Simulation summary

compound, space group, case, method, remark, result
ordered InTe0.125S0.125Se0.75, "Cm, monoclinic", "neutral Te self-interstitial, 32-atom supercell", PBE+D3(BJ), -, calculated gap between the highest occupied and lowest unoccupied levels 0.153 eV
(001) B20 manganese monosilicide surface, "P213, cubic", 11.2 Å thick film, r²SCAN, doubtful: it includes the strain energy of another functional's geometry, surface formation energy 1.85 J/m2
Cd3SSeTe, "Cm, monoclinic", -, GGA-PBE, -, formation energy from the elements -0.55 eV atom⁻¹
Si4TiV, "F222, orthorhombic", -, GGA-PBEsol, doubtful: it includes the strain energy of another functional's geometry, formation energy from the elements -0.60 eV atom⁻¹
ordered GeS0.25Se0.25Te0.5, "Pm, monoclinic", "Cl dopant on a Se site, 1 of 4 replaced", GGA-PBEsol, -, unit cell dimension a 4.119 Å; b-axis lattice constant 4.050 Å; cell length c 11.47 Å; mean distance between the dopant and its 6 nearest neighbours 3.017 Å; relative change in mean atomic volume 0.196 %
NiCu2, Immm, "neutral Cu vacancy, 27-atom cell", GGA-PBEsol, -, DOS within ~0.4 eV of EF 0.933 states/eV per atom
CHfW, "P3m1, trigonal", -, SevenNet-l3i5 (machine-learned potential), -, frequency of the lowest Γ-point optical mode (negative values denote imaginary frequencies) 119.2 1/cm
Rh2O3, R-3c, "(0001) surface, 4.6 Å film", GGA-PBE, doubtful: it includes the strain energy of another functional's geometry, surface formation energy 1.11 J/m2
Ba3CaRu2O9, P63/mmc, "neutral Ba vacancy (site 1 of 2), 30-atom cell, from the pure elements", PET-OMat-S (machine-learned potential), -, energy of formation 6.24 eV
(11-20) BiLu2P surface, "R-3m, rhombohedral", 8.0 Å thick film, GGA-PBEsol, -, DOS within ~0.2 eV of EF 0.303 states/eV per atom
(11-20) Al2NP surface, "P3m1, trigonal", 5.2 Å thick film, GGA-PBE, -, surface formation energy 0.67 J/m2
Al4RhRu3, "Im-3m, cubic", "neutral Al-on-Rh antisite, 32-atom supercell", vdW-DF-cx, doubtful, DOS within ~0.4 eV of EF 0.637 states/eV per atom
F2PbS2Zr, -, sheet, GGA-PBEsol, doubtful, valence band maximum below the vacuum level 6.72 eV
ordered Mg0.5Zn0.5Cl2, -, sheet, r2SCAN+D3(BJ), -, E_vac − E_CBM 3.15 eV
(001) Al4Ni3 surface, "C2/m, monoclinic", 4.6 Å thick film, GGA-PBE, doubtful, DOS within ~0.2 eV of EF 0.635 states/eV per atom
Cd4PbSe5, "Imm2, orthorhombic", "Al dopant on a Cd site (site 2 of 2), 12.5% Al doping", DFT-LDA, -, calculated maximum bandgap in the neighbourhood of the Fermi energy 0.881 eV; calculated gap between the highest occupied and lowest unoccupied levels 0.000 eV